Calculated properties

| compound | space group | system | theory | result |
|---|---|---|---|---|
| PtZn3 | I4/mmm, tetragonal | Ir replacing Pt, substituted fraction x = 1/9 | DFT-r2SCAN | density of states within about 0.4 eV of the Fermi level 0.225 states/eV per atom |
| Sr2CaZn3Sn4 | P-4m2, tetragonal | - | DFT-PBEsol | density of states within about 0.4 eV of the Fermi level 0.297 states/eV per atom |
| Sr2CuSO2 | Immm, orthorhombic | - | DFT-PBEsol | density of states within about 0.4 eV of the Fermi level 0.144 states/eV per atom |
| La2TiIr4Ge3 | C222, orthorhombic | Mn replacing Ir (site 1 of 3), substituted fraction x = 1/12 | r2SCAN+rVV10 | density of states within about 0.4 eV of the Fermi level 0.660 states/eV per atom; spin polarisation near the Fermi level -2.42 %; net spin moment of the cell 2.757 μB; largest spin moment on one atom 3.412 μB |